Computed values

r2SCAN run on a-In–Ga–Zn–O with cation ratio In:Ga:Zn = 1:3:2, O atom (bonded to 3 Ga; 2.63 Å from the defect) at an O vacancy holding one H (charge -1; as H on metal; the missing O was bonded to 2 Ga and 1 Zn; nearest metals Ga at 1.6 Å, Zn at 1.7 Å, Ga at 1.9 Å, Ga at 2.9 Å and Zn at 3.4 Å) (remark: not checked against measurements; a learned potential made the glass; it may ionize in a larger cell; metals trap two of the electrons, and in HSE06 such forms are almost never as stable as charge +1; without the cell's charged background, about 0.2 eV higher per unit of positive charge; with the core hole its sign may differ) finished: initial-state ΔBE(O 1s) vs. the O mean in the defect-free film = 0.21 eV, initial-state ΔBE(O 1s) vs. the same atom without the defect = -0.41 eV
r2SCAN run on amorphous In-Zn oxide (In:Zn = 1:2), O atom (bonded to 3 In and 1 Zn; 3.06 Å from the defect) at an O vacancy holding two H (charge +2; as one H on metal and a hydroxyl; the missing O was bonded to 2 In and 2 Zn; nearest metals In at 2.1 Å, Zn at 2.1 Å, Zn at 2.4 Å, In at 2.8 Å and Zn at 3.0 Å) (remark: not checked against measurements; a learned potential made the glass; without the cell's charged background, about 0.2 eV higher per unit of positive charge; with the core hole its sign may differ) finished: initial-state ΔBE(O 1s) vs. the O mean in the defect-free film = 0.09 eV, initial-state ΔBE(O 1s) vs. the same atom without the defect = 0.28 eV
r2SCAN run on a-In–Ga–Zn–O with cation ratio In:Ga:Zn = 4:1:1, O atom (bonded to 2 In and 2 Zn; 3.53 Å from the defect) at interstitial H (charge +1; as a hydroxyl; nearest metals In at 2.5 Å, Zn at 2.5 Å, In at 2.6 Å, In at 2.8 Å and In at 3.0 Å) (remark: not checked against measurements; a learned potential made the glass; without the cell's charged background, about 0.2 eV higher per unit of positive charge; with the core hole its sign may differ) finished: initial-state ΔBE(O 1s) vs. the O mean in the defect-free film = 0.09 eV, initial-state ΔBE(O 1s) vs. the same atom without the defect = -0.03 eV
r2SCAN run on amorphous oxide of In and Zn in the atomic ratio 2:1, O atom (bonded to 4 In; to 3 In without the defect; 2.64 Å from the defect) at an O vacancy (charge +2; the missing O was bonded to 3 In; nearest metals In at 2.3 Å, In at 2.3 Å, In at 2.4 Å, Zn at 3.1 Å and In at 3.6 Å) (remark: not checked against measurements; a learned potential made the glass; without the cell's charged background, about 0.2 eV higher per unit of positive charge; with the core hole its sign may differ) finished: initial-state ΔBE(O 1s) vs. the O mean in the defect-free film = 0.66 eV, initial-state ΔBE(O 1s) vs. the same atom without the defect = 0.55 eV